- trigonal Ge$_{4}$Rh (space group P3$_{1}$21), structure optimized with r2SCAN: r²SCAN v$_{F}$ (Fermi-surface average) 3.66 ×10⁵ m/s
- beta1-NiZn (space group P4/mmm), structure optimized with r2SCAN: LAK v$_{F}$ (Fermi-surface average) 8.33 ×10⁵ m/s
- C11b PdTi$_{2}$, structure optimized with r2SCAN: HSE v$_{F}$ (Fermi-surface average) 5.96 ×10⁵ m/s
- BaSn5 (space group P6/mmm), r2SCAN structure: GGA-PBEsol v$_{F}$ (Fermi-surface average) 10.4 ×10⁵ m/s